Calculated properties

When the gas-phase reaction [LuH3]2 → 2 LuH3 is calculated with CCSD(T)//PBE0-D3(BJ) (remark: not checked against measurements), the ΔH_diss(298 K) is 260.8 kJ/mol.

When the gas-phase reaction [AlH2(OtBu)]2 → 2 AlH2(OtBu) is calculated with CCSD(T)//PBE0-D3(BJ) (remark: not checked against measurements), the ΔH_diss(298 K) is 261.6 kJ/mol.

We ran ωB97M-V//PBE0-D3(BJ) on the gas-phase reaction [La(OH)3]2 → 2 La(OH)3 (remark: not checked against measurements) and found that its ΔH_diss(298 K) is 218.0 kJ/mol, its reaction free energy at 298 K and 1 bar is 166 kJ/mol, its reaction free energy at 500 K and 1 bar is 128 kJ/mol and its reaction free energy at 700 K and 1 bar is 90 kJ/mol.

We ran ωB97M(2)//PBE0-D3(BJ) on the gas-phase reaction [GaMe2Et]2 → 2 GaMe2Et and found that its ΔH_diss(298 K) is 26.2 kJ/mol.

When the gas-phase reaction [GaCl2(OH)]2 → 2 GaCl2(OH) is calculated with ωB97M(2)//PBE0-D3(BJ) (remark: not checked against measurements), the ΔH_diss(298 K) is 200.3 kJ/mol.

We ran ωB97M-V//PBE0-D3(BJ) on the gas-phase reaction [SiMe2]2 → 2 SiMe2 (remark: not checked against measurements) and found that its ΔH_diss(298 K) is 202.9 kJ/mol, its reaction free energy at 298 K and 1 bar is 148 kJ/mol, its reaction free energy at 500 K and 1 bar is 109 kJ/mol and its reaction free energy at 700 K and 1 bar is 70 kJ/mol.

When the gas-phase reaction [InH2(SMe)]2 → 2 InH2(SMe) is calculated with r2SCAN-D4//PBE0-D3(BJ) (remark: not checked against measurements), the ΔH_diss(298 K) is 161.7 kJ/mol.

We ran PBE0-D3(BJ) on the gas-phase reaction [AlMe2F]2 → 2 AlMe2F and found that its ΔH_diss(298 K) is 180.6 kJ/mol and its ΔS of reaction at T = 298 K and p = 1 bar is 215 J/(mol K).

When the gas-phase reaction [Ti(NMe2)4]2 → 2 Ti(NMe2)4 is calculated with ωB97M(2)//PBE0-D3(BJ) (remark: not checked against measurements; the dimer is a loose pair), the ΔH_diss(298 K) is 24.2 kJ/mol.

We ran PBE0-D3(BJ) on the gas-phase reaction [GaH2(NH2)]2 → 2 GaH2(NH2) (remark: not checked against measurements) and found that its ΔH_diss(298 K) is 189.4 kJ/mol and its ΔS of reaction at T = 298 K and p = 1 bar is 189 J/(mol K).

We ran PBE0-D3(BJ) on the gas-phase reaction [GaCl2(NEtMe)]2 → 2 GaCl2(NEtMe) (remark: not checked against measurements) and found that its ΔH_diss(298 K) is 236.2 kJ/mol and its ΔS of reaction at T = 298 K and p = 1 bar is 242 J/(mol K).

We ran ωB97M(2)//PBE0-D3(BJ) on the gas-phase reaction [Zr(NH2)4]2 → 2 Zr(NH2)4 (remark: not checked against measurements) and found that its ΔH_diss(298 K) is 167.3 kJ/mol.

We ran ωB97M-V//PBE0-D3(BJ) on the gas-phase reaction [ZrPh4]2 → 2 ZrPh4 (remark: not checked against measurements) and found that its ΔH_diss(298 K) is 103.7 kJ/mol, its reaction free energy at 298 K and 1 bar is 24 kJ/mol, its reaction free energy at 500 K and 1 bar is -30 kJ/mol and its reaction free energy at 700 K and 1 bar is -83 kJ/mol.

We ran ωB97M(2)//PBE0-D3(BJ) on the gas-phase reaction [Al(OH)3]2 → 2 Al(OH)3 (remark: not checked against measurements) and found that its ΔH_diss(298 K) is 237.4 kJ/mol.

When the gas-phase reaction [In(CF3)3]2 → 2 In(CF3)3 is calculated with ωB97M(2)//PBE0-D3(BJ) (remark: the dimer is a loose pair), the ΔH_diss(298 K) is 83.8 kJ/mol.

When the gas-phase reaction [Mg(SiH3)2]2 → 2 Mg(SiH3)2 is calculated with CCSD(T)//PBE0-D3(BJ) (remark: not checked against measurements), the ΔH_diss(298 K) is 92.3 kJ/mol.